Simulation summary

r2SCAN predicts that CuAu12Zn3 (space group #123) has an interband ε2 (0.5 eV) of 142, an interband ε2 (0.75 eV) of 38, an interband ε2 (1 eV) of 16, an interband ε2 (1.25 eV) of 8.5, an interband ε2 (1.5 eV) of 5.8 and an interband ε2 (2 eV) of 3.1.

r2SCAN predicts that SrMg2RhZn (space group #123) has an interband ε2 (0.5 eV) of 7.9, an interband ε2 (0.75 eV) of 12, an interband ε2 (1 eV) of 6.2, an interband ε2 (1.25 eV) of 4.4, an interband ε2 (1.5 eV) of 7.0 and an interband ε2 (2 eV) of 11.

r2SCAN gives Pd3Pt2In2 (space group #12) an interband ε2 (3 eV) of 9.7 and an interband ε2 (5 eV) of 6.2.

r2SCAN gives SrAlSi (space group #109) an interband ε2 (3 eV) of 17 and an interband ε2 (5 eV) of 6.9.

r2SCAN predicts that La3Au2O (space group #15) has an interband ε2 (0.5 eV) of 72, an interband ε2 (0.75 eV) of 45, an interband ε2 (1 eV) of 31, an interband ε2 (1.25 eV) of 21, an interband ε2 (1.5 eV) of 15 and an interband ε2 (2 eV) of 9.3.

r2SCAN predicts that Ca3Au2In4 (space group #12) has an interband ε2 (3 eV) of 9.8 and an interband ε2 (5 eV) of 5.0.

r2SCAN predicts that Ca4AgZn (space group P4/mmm) has an interband ε2 (3 eV) of 3.0 and an interband ε2 (5 eV) of 3.2.

r2SCAN gives Zr4AuGaN2 (space group P-6m2) an interband ε2 (3 eV) of 14 and an interband ε2 (5 eV) of 6.4.